Calculations on WC-type ZrTe with r2SCAN-L yield an average DOS within approximately ±0.4 eV of the Fermi level of 0.280 states/eV per atom.
With AM05, we obtain for MoWV8 (P4/m, no. 83) (superlattice, 1/1 stacking) an average DOS within approximately ±0.4 eV of the Fermi level of 1.357 states/eV per atom.
With rSCAN, we obtain for VPdPt (Pmmn, no. 59) (superlattice, 2/2 stacking) an average DOS within approximately ±0.4 eV of the Fermi level of 0.742 states/eV per atom.
Calculations on FeNiCo6Al4 (Pmmm, no. 47) (superlattice, 1/1 stacking) with DFT-r2SCAN yield an average DOS within approximately ±0.4 eV of the Fermi level of 0.448 states/eV per atom, a degree of spin polarisation around EF of -25.65 % and a highest spin magnetic moment among all atomic sites of 2.960 Bohr magnetons.
Calculations on Mo6RhGa (Pm-3, no. 200) with DFT-r2SCAN yield an average DOS within approximately ±0.4 eV of the Fermi level of 0.877 states/eV per atom.
Calculations on Au3PdIn (P3m1, no. 156) with optB86b-vdW yield an average DOS within approximately ±0.4 eV of the Fermi level of 0.350 states/eV per atom.
Calculations on WBC (P2/c, no. 13) (superlattice, 2/2 stacking) with DFT-PBEsol yield an average DOS within approximately ±0.4 eV of the Fermi level of 0.331 states/eV per atom, a shear modulus (VRH average) of 222.1 GPa, a Hill-averaged Young's modulus of 552.7 GPa, a Hill-averaged Poisson ratio of 0.244, a longitudinal wave speed cL in a polycrystal of 7.133 km s⁻¹ and an isotropic aggregate VS of 4.148 km s⁻¹.
Calculations on TaNbAu8Ag2 (P4/mmm) (2 + 2 superlattice) with DFT-PBEsol yield an average DOS within approximately ±0.4 eV of the Fermi level of 0.460 states/eV per atom.
Calculations on LaWFe (Imma, no. 74) with v2-sregTM yield an average DOS within approximately ±0.4 eV of the Fermi level of 1.081 states/eV per atom.
With DFT-PBEsol, we obtain for TaIr3 (P6_3/mmc, no. 194) an average DOS within approximately ±0.4 eV of the Fermi level of 0.393 states/eV per atom.
With DFT-PBEsol, we obtain for LaFeGe3 (I4mm, no. 107) an average DOS within approximately ±0.4 eV of the Fermi level of 0.505 states/eV per atom.
Calculations on CrCu3 (Pm-3m) with DFT-PBEsol (remark: not the ground state; doubtful) yield an average DOS within approximately ±0.4 eV of the Fermi level of 2.181 states/eV per atom and a degree of spin polarisation around EF of 5.05 %.
Calculations on A15 Mo3Ge with DFT-HSE06 yield an average DOS within approximately ±0.4 eV of the Fermi level of 0.405 states/eV per atom.
With DFT (LDA), we obtain for RuSn2 (I4/mcm, no. 140) an average DOS within approximately ±0.4 eV of the Fermi level of 0.688 states/eV per atom.
Calculations on TaCo3 (I4/mmm, no. 139) with DFT-PBEsol yield an average DOS within approximately ±0.4 eV of the Fermi level of 1.266 states/eV per atom.
With WC, we obtain for TaNbPt2Se6Te2 (P3m1) (1 + 1 superlattice) an average DOS within approximately ±0.4 eV of the Fermi level of 0.366 states/eV per atom.